orthorhombic CsPbBr3 [Pnma], (101) surface, ending in Br over Cs
functional: r²SCAN+rVV10
outer atoms move out from slab middle (Br): 0.01 Å

Sc6Se2S3(131) surface [C2/m, #12], top layer Sc6Se2S3, then Sc6Se2S3
functional: DFT (r2SCAN)
outer atoms move out from slab middle (S): 0.17 Å
outer atoms move out from slab middle (Se): 0.29 Å

ordered Ba2.5Sr0.5Mg2(101) surface [P4/mmm, #123], top layer Mg, then Ba and Mg
functional: DFT (r2SCAN)
outer atoms move out from slab middle (Mg): -0.27 Å

Ba3Al2N4 [Pnna], (100) surface, ending in 2 Ba over 2 N and 2 N
functional: DFT (r2SCAN)
remark: The ionisation energy lies outside the usual range, so it may be wrong
outer atoms move out from slab middle (Ba): 0.37 Å